Simulation summary

Within r²SCAN on HSE06 geometries, a Sn substitutional on Si in α-quartz silica (charge -1, spin 1/2, about C1 symmetry, nucleus: O with 1 Si at 1.57 Å and 1 Sn at 1.99 Å, 1.99 Å from the atom with the most spin) (remark: a lower, rearranged state exists) is found to have a ¹⁷O quadrupole coupling constant of -4.89 MHz and a N↑ − N↓ in the atom's Voronoi cell of 0.021 electrons.

Within DD-PBE0 on HSE06 geometries, a Ti substitutional on Hf in baddeleyite-type hafnium oxide (charge +1, spin 1/2, about C1 symmetry, nucleus: O with 3 Hf at 2.03 to 2.18 Å, 2.76 Å from the atom with the most spin) (remark: the sign means little, as η is near 1) is found to have a ¹⁷O quadrupole coupling constant of -1.29 MHz.